First-principles data

Crystal  Space group  System  Functional  Remark  Result  lab value
Al3B5N5P3  Cm  isolated sheet, 1-layer slab  mTASK  -  hole mass (harmonic mean over directions) 0.281 m_e  -
Mg3Zn5CdSe9 (magnesium zinc cadmium selenide)  P31m  -  PET-MAD-S 1.6 (machine-learned potential)  -  shear modulus (Hill average) 23.13 GPa; Young's modulus (Hill average) 60.71 GPa; highest zone-centre vibration of the computed cell 314.1 cm⁻¹; energy of mixing from MgCd2Se3 and MgZn2Se3 in the P3m1 structure 1.701 meV/atom; Poisson's ratio (Hill average) 0.312; longitudinal speed of sound in a polycrystal 4.293 km/s  -
RbWCl6 (rubidium tungsten chloride)  R-3m  (11-20) face, film thickness 9.5 Å  HSE06 hybrid DFT  doubtful: it includes the strain energy of another functional's geometry  surface energy 0.01 J/m2  -
L10 AuCu  P4/mmm  Pt substituting for Cu, 1 in 16  GGA-PBEsol  -  density of states within about 0.4 eV of the Fermi level 0.297 states/eV per atom  -
Ti-Mo-Ru-Co compound Ti3MoRuCo  P4mm  neutral Co-on-Ru antisite, 24 atoms/cell  HSE06 hybrid DFT  -  density of states within about 0.4 eV of the Fermi level 0.532 states/eV per atom  -
Hf5TiN6 (hafnium titanium nitride)  P2/m  -  PBEsol+DMFT  -  largest lasting moment of a d shell in the paramagnet 0.167 μB; largest instantaneous moment of a d shell 1.458 μB  -
Ta-Ru-Al compound Ta3Ru2Al  P4/mmm  neutral vacant Ta site (next to 4 Al, 4 Ru and 4 Ta), 24-atom cell, chemical potentials of the pure elements  SOGGA  doubtful: it includes the strain energy of another functional's geometry  defect formation energy 2.53 eV  -
CdS  Pmmn  Cl substituting for S (site 1 of 2), 1 in 12  r2SCAN meta-GGA  -  theoretical widest gap near the Fermi level 1.429 eV; theoretical gap between filled and empty levels 0.000 eV  undoped CdS (wurtzite, P63mc): band gap = 2.42 eV (at Γ)
Hf-Mo-Ru compound Hf5MoRu4  P4/mmm  (101) face, film thickness 12.6 Å  HSE06 hybrid DFT  -  theoretical band gap 0.00 eV  -
L12 TiPd3  Pm-3m  Na substituting for Ti, 11.1% Na  rVV10  doubtful: the average over energy may be far from the value at the Fermi level itself, and can even change the other way  density of states within about 0.4 eV of the Fermi level 0.422 states/eV per atom  -
LaYNi2O5 (lanthanum yttrium nickel oxide)  Pm  -  GGA-PBEsol  -  bulk modulus 153 GPa  -
HgSSe2Zn2  I-4m2  neutral interstitial S, 30-atom cell, chemical potentials of the pure elements  PET-OMat-S+D3(BJ) (machine-learned potential)  -  defect formation energy 0.97 eV  -
Hf-Zn compound Hf3Zn2  P4/mmm  (101) face, film thickness 12.7 Å  optPBE-vdW  -  density of states within about 0.2 eV of the Fermi level 0.861 states/eV per atom  -
PtPd2Ge4 (platinum palladium germanide)  R-3m  (11-20) face, film thickness 7.9 Å  HSE06 hybrid DFT  doubtful: it includes the strain energy of another functional's geometry  surface energy 1.01 J/m2  -
Zr3O2 (zirconium oxide)  -  (10-11)-cut slab, t ≈ 12 Å, outermost Zr atoms replaced with Ti  GGA-PBEsol  -  work function 3.08 eV  -
LiLa2FeO6 (lithium lanthanum iron oxide)  R-3  Pt-on-Li substitution, substitution level 1/4  r2SCAN+rVV10  not the ground state  net spin moment of the cell 15 μB; largest spin moment on one atom 3.188 μB  -
Ti-Al compound Ti2Al3  -  (100)-cut slab, approximately 8 Å thick, {110} in cubic notation, with germanium replacing the outermost aluminum  HSE06 hybrid DFT  -  density of states within about 0.2 eV of the Fermi level 0.461 states/eV per atom  -
HfNiSi2 (hafnium nickel silicide)  P4/nmm  (100) face, film thickness 3.7 Å  HSE06 hybrid DFT  doubtful  density of states within about 0.2 eV of the Fermi level 0.407 states/eV per atom  -
HfZrMoRh  F-43m  Ni substituting for Rh, 1 in 8  r2SCAN meta-GGA  -  lattice constant a 6.551 Å; mean distance from the doped site to its 8 nearest neighbours 2.832 Å; change in volume per atom -0.348 %  -
Hf2N (dihafnium nitride)  P-3m1  (10-10) face, film thickness 8.3 Å  GGA-PBEsol  -  theoretical band gap 0.00 eV  -
CaMg5As4 (calcium magnesium arsenide)  P-3m1  (11-20) face, film thickness 6.4 Å  HSE06 hybrid DFT  -  electron affinity 3.64 eV  -
InGa3Al2P6 (indium gallium aluminum phosphide)  C2  (100) face, film thickness 5.9 Å  r2SCAN+D3(BJ)-ATM  -  electron affinity 4.95 eV  -
MgBi2O6  P42/mnm  Zn substituting for Bi, 1 in 8  PBEsol+U  doubtful: the moment doesn't fit the electron count, so bands are partly filled on this k-mesh  theoretical gap between filled and empty levels 0.000 eV  -
Ir-Pt-Pd compound IrPt4Pd3  C2/m  Ag-on-Pd substitution (next to 4 Pd and 8 Pt), substitution level 1/12  GGA-PBEsol  -  substitution energy 0.20 eV  -